First-principles data

Y$_{8}$PtSb$_{3}$Te$_{4}$ (R$\bar{3}$m, rhombohedral) by r2SCAN+rVV10 → shortest Y–Pt bond length 2.84 Å, shortest Y–Sb bond length 3.02 Å, shortest Y–Te bond length 3.12 Å
YGe$_{2}$ (Cmmm, orthorhombic) by DFT-r2SCAN → Re ε$_{r}$ at 633 nm wavelength -6.6, imaginary part of the dielectric function at 633 nm 22
Tl$_{6}$OSe$_{2}$ (C2/m, monoclinic) by r2SCAN+rVV10 → electric field gradient (EFG) V$_{zz}$ at oxygen nuclei -3.15 ×10²¹ V/m², O-site field-gradient asymmetry parameter 0.07, magnitude of e²qQ/h at the O site 1.95 MHz, highest NQR transition frequency for O 0.584 MHz, electric field gradient (EFG) V$_{zz}$ at selenium nuclei 7.31 ×10²¹ V/m², Se-site field-gradient asymmetry parameter 0.12
HgCo(CO$_{3}$)$_{2}$ (R$\bar{3}$, rhombohedral) by r2SCAN+U → magnetic moment per atom 0.00 μ_B/atom